1. Cs2Tl3Cl5 (100) (#12), 20.0 Å film: hybrid DFT (HSE06) ionization energy 5.79 eV
2. Ti5AuIn4 (101) (#123), 11.7 Å film: OFR2 work function 3.71 eV
3. ordered Ta0.5Nb0.5 (#227), niobium-site hafnium, 1 in 16: r2SCAN+SOC density of states within about 0.4 eV of the Fermi level 1.365 states/eV per atom
4. TaSn2Se6 (#12), two-dimensional (2D) nanosheet, 1 layer: rVV10 formation energy -0.32 eV/atom
5. MgZn3SeTe3 (010) (#8), 6.4 Å film: DFT (r2SCAN) electron affinity 3.23 eV
6. Ca5Ag (110) (#123), 8.0 Å film: hybrid DFT (HSE06) work function 2.81 eV
7. LiHfPtAl (#216), aluminum-site cadmium, 1 in 8: DFT-LDA (remark: doubtful: it includes the strain energy of another functional's geometry) substitution energy 1.40 eV
8. Au4Ga3Sn3 (P3m1), neutral Au-on-Sn antisite (site 1 of 3), 40-atom cell, from the pure elements: DFT (PBEsol) (remark: doubtful) formation energy 0.47 eV
9. Ru, vanadium substitutional, 1 in 36: DFT (r2SCAN) substitution energy -0.65 eV
10. AuGa2Se4 (P-42m), Fe substituting for Ga, 1 in 8: hybrid DFT (HSE06) density of states within about 0.4 eV of the Fermi level 0.280 states/eV per atom
11. MgTi2C (11-20) (#166), 7.7 Å film: AM05 work function 2.76 eV
12. kesterite Cu2ZnSnS4, tin-site titanium, 1 in 5: hybrid DFT (HSE06) theoretical widest gap near the Fermi level 1.759 eV, theoretical gap between filled and empty levels 1.759 eV
13. Ga3PAsSb (#115), arsenic-site tin, 1 in 4: DFT (PBEsol) (remark: doubtful) net spin moment of the cell 0.099 μB, largest spin moment on one atom 0.013 μB
14. Y4ZrN5 (I4/m), neutral Y vacancy, 30-atom cell, from the pure elements: r2SCAN+SOC (remark: doubtful: it includes the strain energy of another functional's geometry) formation energy 4.72 eV
15. Pt2S3 (#166): r2SCAN+rVV10 lattice constant a 3.574 Å, lattice constant c 48.73 Å
16. BaPtBi3 (#31): vdW-DF3-opt2 (remark: doubtful: it includes the strain energy of another functional's geometry) formation energy -0.50 eV/atom
17. WPt3Ni (C2/c), (110) surface, 8.4 Å film: BEEF-vdW (remark: doubtful: it includes the strain energy of another functional's geometry) surface energy 2.09 J/m2
18. Nb5Mo4Al (P4/mmm): MS-B86bl (remark: doubtful: it includes the strain energy of another functional's geometry) formation energy -0.15 eV/atom
19. Nb3Ni (#223): rMS-RPBEl density of states within about 0.4 eV of the Fermi level 1.127 states/eV per atom
20. LaRu2Sb2, (101)-oriented slab, about 8 Å thick (on the ordered crystal's own axes), with P for the outermost Sb: hybrid DFT (HSE06) density of states within about 0.2 eV of the Fermi level 0.640 states/eV per atom
21. MgPd2Ga (110) (#225), 4.4 Å film: DFT (PBEsol) surface energy 1.16 J/m2
22. CsRbAg2S6 (#5): DFT (r2SCAN) formation energy -0.54 eV/atom
23. LaScNi2Sn2 (#12), neutral scandium vacancy, 24-atom cell: DFT (r2SCAN) density of states within about 0.4 eV of the Fermi level 0.668 states/eV per atom
24. Pd2NiAu (R-3m), (10-10) surface, 4.0 Å film: HISS work function 4.92 eV